DFT results

With r²SCAN+rVV10, we obtain for Na2O(111)/GeSb2Te4(0001) a work of separation of 0.329 J/m², a shortest distance across of 3.08 Å and an interface dipole of -1.48 eV.
With r²SCAN+rVV10, we obtain for GaP(100)/Sr4As2O(001) a work of separation of 1.03 J/m², a shortest distance across of 2.38 Å and an interface dipole of 0.993 eV.
Calculations on cubic C(100)/Ca2SiO4(110), lattice match 4 with r²SCAN+rVV10 yield a work of separation of 0.222 J/m², a shortest distance across of 2.79 Å and an interface dipole of 1.64 eV.
With r²SCAN+rVV10, we obtain for Ga3PO7(11-20)/CaF2(111) a work of separation of 1.11 J/m², a shortest distance across of 1.84 Å and an interface dipole of 1.25 eV.
With r²SCAN+rVV10, we obtain for MgAs4(100)/Ge2Sb2Te5(0001) a work of separation of 0.240 J/m², a shortest distance across of 2.92 Å and an interface dipole of 0.169 eV.
Calculations on TiSi2(010) [Cmcm]/Cd2GeAs4(001) with r²SCAN+rVV10 (remark: this method failed a lab check: work of separation) yield a work of separation of 1.68 J/m².
Calculations on P42/mnm MoO2(100) on R-3m CuInO2(11-20) with r²SCAN+rVV10 (remark: this method failed a lab check: work of separation) yield a work of separation of 1.18 J/m².
With r²SCAN+rVV10, we obtain for TiAl3(001)/Au(100), lattice match 3 a work of separation of 3.60 J/m², a shortest distance across of 2.57 Å and a contact potential of -0.840 eV.
With r²SCAN+rVV10, we obtain for NiMnSb(100)/TiC(100) a work of separation of 2.74 J/m², a shortest distance across of 1.85 Å and a contact potential of -0.534 eV.
Calculations on Ni(111) on N-ended TaN(0001) (tungsten carbide structure) with r²SCAN+rVV10 yield a work of separation of 3.72 J/m², a work of adhesion (at most twice the metal's surface energy) of 3.72 J/m², a contact angle of 59.7 degrees and a spacing of 1.58 Å.
With r²SCAN+rVV10, we obtain for Fm-3m TiN(100) on Pmn21 Cu2HgSiS4(010) (remark: this method failed a lab check: work of separation) a work of separation of 0.864 J/m².
With r²SCAN+rVV10, we obtain for a two-layer TaSe2 slab (remark: this method failed a lab check: work of separation) a work of separation of 0.358 J/m².
Calculations on ZrGe2(021)/cubic TaN(100) with r²SCAN+rVV10 yield a work of separation of 1.65 J/m², a shortest distance across of 2.53 Å and a contact potential of 1.63 eV.
Calculations on GaSe(0001) [P6_3/mmc]/HfS2(0001) with r²SCAN+rVV10 yield a work of separation of 0.290 J/m², a shortest distance across of 3.71 Å and an interface dipole of -0.0321 eV.
With r²SCAN+rVV10, we obtain for Al(110)/RuO2(100), lattice match 2 a work of separation of 5.27 J/m², a shortest distance across of 1.77 Å and a contact potential of -1.85 eV.
Calculations on NaBr(100)/ZnIn2Se4(100) with r²SCAN+rVV10 yield a work of separation of 0.163 J/m², a shortest distance across of 3.11 Å and an interface dipole of -0.0410 eV.
With r²SCAN+rVV10, we obtain for I-42d MgGeAs2(110) on F-43m GaAs(110) a work of separation of 1.57 J/m², a shortest distance across of 2.41 Å and an interface dipole of -0.244 eV.
Calculations on TiB(001)/TiAlN2(001) [rock salt (100)] with r²SCAN+rVV10 yield a work of separation of 5.39 J/m², a shortest distance across of 1.51 Å and a contact potential of 2.21 eV.
With r²SCAN+rVV10, we obtain for AgInS2(101)/rhombohedral Al2O3(01-12) a work of separation of 0.754 J/m², a shortest distance across of 2.21 Å and an interface dipole of 0.831 eV.
With r²SCAN+rVV10, we obtain for MgO2H2(0001)/Li2O(111) a work of separation of 0.799 J/m², a shortest distance across of 1.65 Å and an interface dipole of -0.668 eV.
With r²SCAN+rVV10, we obtain for K(110)/HfSiO4(100) (remark: this method failed a lab check: work of separation) a work of separation of 0.587 J/m².
Calculations on Fm-3m PtSn2(110) on Cmce KO(010) with r²SCAN+rVV10 (remark: this method failed a lab check: work of separation) yield a work of separation of 0.374 J/m².
Calculations on Fe3O4(111)/Ti(0001) with r²SCAN+rVV10 yield a work of separation of 3.49 J/m² and a shortest distance across of 1.89 Å.
With r²SCAN+rVV10, we obtain for WC(10-10)/ZnGa2O4(110) (remark: this method failed a lab check: work of separation) a work of separation of 1.42 J/m².
Calculations on RbLaO2(10-11)/rhombohedral InSe(0001) with r²SCAN+rVV10 yield a work of separation of 0.204 J/m², a shortest distance across of 3.24 Å and an interface dipole of -1.21 eV.
With r²SCAN+rVV10, we obtain for Pt(111)/Al4C3(0001) (remark: this method failed a lab check: work of separation) a work of separation of 2.21 J/m².
Calculations on Pb(110)/SnO2(110), lattice match 3 with r²SCAN+rVV10 (remark: this method failed a lab check: work of separation) yield a work of separation of 1.06 J/m².
Calculations on Cmcm FeAl6(001) on Ccce AuSn4(001) with r²SCAN+rVV10 yield a work of separation of 1.80 J/m², a shortest distance across of 2.56 Å and a contact potential of 0.114 eV.
Calculations on ThNi2(10-11)/BeSe(100) with r²SCAN+rVV10 (remark: this method failed a lab check: work of separation) yield a work of separation of 1.96 J/m².
Calculations on a Pb(111) coating on Nb-terminated 211 MAX-structured Nb2AlC(0001) with r²SCAN+rVV10 yield a work of separation of 2.83 J/m², a work of adhesion (at most twice the metal's surface energy) of 0.931 J/m², a contact angle of 0 degrees and a spacing of 2.48 Å.
With r²SCAN+rVV10, we obtain for Ga2Se3(010)/CuGaS2(110) a work of separation of 1.26 J/m², a shortest distance across of 2.27 Å and an interface dipole of -0.694 eV.
With r²SCAN+rVV10, we obtain for Cu2GeSe3(010)/CuInS2(110) a work of separation of 1.20 J/m², a shortest distance across of 2.28 Å and an interface dipole of 0.224 eV.